Simulation summary

a-InGaZnO4 model prepared by cooling at 270 K/ps, O atom (bonded to 1 In, 1 Ga and 2 Zn; 3.80 Å from the defect) at an O vacancy (charge 0; the missing O was bonded to 1 In, 1 Ga and 2 Zn; nearest metals Zn at 1.8 Å, Ga at 1.9 Å, In at 2.0 Å, Zn at 2.5 Å and Zn at 3.7 Å) / LAK on r2SCAN geometries (remark: such values missed their lab check; a learned potential made the glass) / ¹⁷O C_Q -2.23 MHz
amorphous phase of In-Ga-Zn-O with 1:1:2 cation stoichiometry, O atom (bonded to 3 In and 1 Zn at 2.03 to 2.33 Å), quenched structure 4, no defects / LAK on r2SCAN geometries (remark: such values missed their lab check; a learned potential made the glass) / ¹⁷O C_Q -3.16 MHz